First-principles data

1. gaseous W(O)Me2, name: dimethyloxotungsten: ωB97M-V//ωB97X-D3(BJ) (remark: not checked against measurements) vertical detachment energy (VDE) of the anion 1.12 eV
2. gaseous ZnHI, name: hydridoiodozinc: r²SCAN-D4//ωB97X-D3(BJ) (remark: not checked against measurements; probably a little low, as the bonds to iodine come out too short) vertical detachment energy (VDE) of the anion 1.62 eV
3. gaseous Fe(OH), name: hydroxoiron: PBE0-D3(BJ)//ωB97X-D3(BJ) (remark: not checked against measurements) vertical detachment energy (VDE) of the anion 1.15 eV
4. gaseous ScCl, name: scandium monochloride: r²SCAN-D4//ωB97X-D3(BJ) (remark: not checked against measurements) vertical detachment energy (VDE) of the anion 1.03 eV
5. gaseous CH2ClBr, name: bromochloromethane: PBE0-D3(BJ)//ωB97X-D3(BJ) (remark: not checked against measurements; not a one-electron transition, so may not be a spectrum's first strong band) vertical detachment energy of the anion (weakly bound fragments) 3.50 eV
6. gaseous CHF2CF2CH2F, name: 1,1,2,2,3-pentafluoropropane: PBE0-D3(BJ)//ωB97X-D3(BJ) (remark: not checked against measurements; not a one-electron transition, so may not be a spectrum's first strong band; the ion is at best metastable) vertical detachment energy of the anion (weakly bound fragments) 4.66 eV
7. gaseous CrO2(OH), name: hydroxodioxochromium: r²SCAN-D4//ωB97X-D3(BJ) (remark: not checked against measurements) vertical detachment energy (VDE) of the anion 2.63 eV
8. gaseous Os(OH)2, name: dihydroxoosmium: PBE0-D3(BJ)//ωB97X-D3(BJ) (remark: not checked against measurements) vertical detachment energy (VDE) of the anion 2.03 eV
9. gaseous AlMe2(Me-amd), name: (N,N'-dimethylacetamidinato)dimethylaluminium: PBE0-D3(BJ)//ωB97X-D3(BJ) (remark: not checked against measurements; the ion is at best metastable) vertical detachment energy (VDE) of the anion 0.49 eV
10. gaseous PtOCl, name: chlorooxoplatinum: B2GP-PLYP-D3(BJ)//ωB97X-D3(BJ) (remark: not checked against measurements) vertical detachment energy (VDE) of the anion 3.98 eV
11. gaseous BCl2(NHtBu), name: (tert-butylamino)dichloroborane: ωB97M-V//ωB97X-D3(BJ) (remark: not checked against measurements; the ion is at best metastable) vertical detachment energy (VDE) of the anion 0.98 eV
12. gaseous Si(nPr)F3, name: trifluoro(propyl)silane: ωB97M-V//ωB97X-D3(BJ) (remark: not checked against measurements; the ion is at best metastable) vertical detachment energy (VDE) of the anion 1.53 eV
13. gaseous MoO2I, name: iododioxomolybdenum: ωB97M-V//ωB97X-D3(BJ) (remark: not checked against measurements; probably a little low, as the bonds to iodine come out too short) vertical detachment energy (VDE) of the anion 3.08 eV
14. gaseous CrOF2, name: difluorooxochromium: B2GP-PLYP-D3(BJ)//ωB97X-D3(BJ) (remark: not checked against measurements; the double hybrid and the other functionals disagree) vertical detachment energy (VDE) of the anion 3.63 eV
15. gaseous PtMe2(cod), name: (1,5-cyclooctadiene)dimethylplatinum: ωB97M-V//ωB97X-D3(BJ) (remark: not checked against measurements; more diffuse functions might bind the anion more; the ion is at best metastable) vertical detachment energy (VDE) of the anion 0.15 eV
16. gaseous FeCl(CO)3, name: tricarbonylchloroiron: r²SCAN-D4//ωB97X-D3(BJ) (remark: not checked against measurements) vertical detachment energy (VDE) of the anion 3.32 eV
17. gaseous OsS2, name: osmium disulfide: CCSD(T)//ωB97X-D3(BJ) (remark: not checked against measurements; not a one-electron transition, so may not be a spectrum's first strong band) vertical detachment energy (VDE) of the anion 3.14 eV
18. gaseous SiMeF3, name: trifluoro(methyl)silane: PBE0-D3(BJ)//ωB97X-D3(BJ) (remark: not checked against measurements; the ion is at best metastable) vertical detachment energy (VDE) of the anion 1.66 eV
19. gaseous RhCp(PF3), name: (cyclopentadienyl)(trifluorophosphine)rhodium: PBE0-D3(BJ)//ωB97X-D3(BJ) (remark: not checked against measurements) vertical detachment energy (VDE) of the anion 2.17 eV
20. gaseous NiBr, name: nickel monobromide: r²SCAN-D4//ωB97X-D3(BJ) (remark: not checked against measurements; the double hybrid and the other functionals disagree; a ground state's spin is unsure; an electronic state is unsure; not a one-electron transition, so may not be a spectrum's first strong band) vertical detachment energy (VDE) of the anion 1.84 eV
21. gaseous Fe(CO)2(NO)2, name: dicarbonyldinitrosyliron: PBE0-D3(BJ)//ωB97X-D3(BJ) (remark: not checked against measurements; not a one-electron transition, so may not be a spectrum's first strong band) vertical detachment energy (VDE) of the anion 2.55 eV
22. gaseous WO, name: tungsten monoxide: PBE0-D3(BJ)//ωB97X-D3(BJ) (remark: not checked against measurements; includes a large, rough spin-orbit shift) vertical detachment energy (VDE) of the anion 1.19 eV
23. gaseous IrMeF3, name: trifluoro(methyl)iridium: r²SCAN-D4//ωB97X-D3(BJ) (remark: not checked against measurements) vertical detachment energy (VDE) of the anion 3.70 eV
24. gaseous BF3(OH2), name: aquatrifluoroboron: r²SCAN-D4//ωB97X-D3(BJ) (remark: not checked against measurements; not a one-electron transition, so may not be a spectrum's first strong band) vertical detachment energy of the anion (weakly bound fragments) 5.39 eV
25. gaseous HfF4(thf), name: tetrafluoro(tetrahydrofuran)hafnium: PBE0-D3(BJ)//ωB97X-D3(BJ) (remark: not checked against measurements; the ion is at best metastable) vertical detachment energy (VDE) of the anion 1.76 eV
26. gaseous SnOCl2, name: dichlorooxotin: ωB97M-V//ωB97X-D3(BJ) (remark: not checked against measurements; spin-contaminated) vertical detachment energy (VDE) of the anion 4.11 eV
27. gaseous CoCl2(OH), name: dichloro(hydroxo)cobalt: CCSD(T)//ωB97X-D3(BJ) (remark: not checked against measurements; not a one-electron transition, so may not be a spectrum's first strong band) vertical detachment energy (VDE) of the anion 4.38 eV
28. gaseous FeOCl, name: chlorooxoiron: PBE0-D3(BJ)//ωB97X-D3(BJ) (remark: not checked against measurements) vertical detachment energy (VDE) of the anion 2.65 eV
29. gaseous HONO, name: nitrous acid: r²SCAN-D4//ωB97X-D3(BJ) (remark: not checked against measurements) vertical detachment energy (VDE) of the anion 0.91 eV
30. gaseous Au(PMe3), name: (trimethylphosphine)gold: ωB97M-V//ωB97X-D3(BJ) (remark: not checked against measurements; unsure, as CCSD(T) disagrees) vertical detachment energy of the anion (weakly bound fragments) 2.11 eV
31. gaseous Ru(Me-amd), name: (N,N'-dimethylacetamidinato)ruthenium: ωB97M-V//ωB97X-D3(BJ) (remark: not checked against measurements) vertical detachment energy (VDE) of the anion 0.43 eV
32. gaseous TiO(OH), name: hydroxooxotitanium: PBE0-D3(BJ)//ωB97X-D3(BJ) (remark: not checked against measurements; a ground state's spin is unsure; not a one-electron transition, so may not be a spectrum's first strong band) vertical detachment energy (VDE) of the anion 1.21 eV